DFT results

Formula; Space group; Theory; D(E) averaged from about 0.4 eV below to about 0.4 eV above EF [states/eV per atom]
Cu2AuI2Br2; Cmm2; GFN1-xTB (tight binding); 2.108